First-principles data

- Mn2Fe (C2/c), (110) surface, ending in Mn over Mn and Fe: r²SCAN shift of the outer Mn atoms toward the vacuum, relative to the slab midplane 0.01 Å
- Ca3Cu4Si4 (Immm), (010) surface, ending in Ca3Cu4Si4 over Ca3Cu4Si4: r²SCAN shift of the outer Ca atoms toward the vacuum, relative to the slab midplane -0.10 Å, shift of the outer Si atoms toward the vacuum, relative to the slab midplane 0.07 Å
- Mg2PN3 (Cmc21), (110) surface, ending in N over MgPN: r²SCAN shift of the outer N atoms toward the vacuum, relative to the slab midplane -0.10 Å
- B1 Ca1 N1 Pd1(100) slab (P4/nmm, No. 129), B1 Ca1 N1 Pd1-terminated, with B1 Ca1 N1 Pd1 beneath: r²SCAN shift of the outer Ca atoms toward the vacuum, relative to the slab midplane -0.23 Å, shift of the outer Pd atoms toward the vacuum, relative to the slab midplane 0.04 Å, shift of the outer B atoms toward the vacuum, relative to the slab midplane -0.02 Å, shift of the outer N atoms toward the vacuum, relative to the slab midplane -0.28 Å